Simulation summary

crystal; system; theory; remark; greatest kinetic energy of any other atom (after a recoil of 32.6 eV) [eV]
tungsten(IV) sulfide (WS₂); W PKA, 2H stacking, CN = 6 (S), N = 150 atoms, T = 0 K, lattice from r2SCAN+rVV10, recoil tilted ~3° from [1̄010], 38° from the vector to a bonded atom, impact parameter b = 1.5 Å for the S 1.9 Å downrange; r2SCAN molecular dynamics; may be off, as a trajectory didn't conserve energy well; 4.4